Calculated properties

formula & symmetry & case & theory & result \\
\hline
Pt$_2$Si$_2$Th & P4/nmm & neutral Si self-interstitial (Si$_\text{i}$), relative to the pure elements, supercell of 30 atoms & MACE-MPA-0 (machine-learned potential) & formation energy 2.9 eV \\
MoN$_2$Zr(11$\bar{2}$0) & P$\bar{6}$m2 & 7.3 Å thick & LDA & work function 4.1 eV \\